Simulation summary

r²SCAN run on Si diffusing along the (11-22)[1-100] STGB of hcp Ru (remark: this method missed its lab check) finished: segregation energy from the energetically most favorable site in bulk ruthenium (negative if exothermic) = -0.33 eV